Calculated properties

According to r2SCAN+rVV10, WMoSeS3 (space group P-6m2, no. 187) has a theoretical least direct gap of 0.97 eV and a theoretical band gap with spin-orbit coupling of 0.77 eV.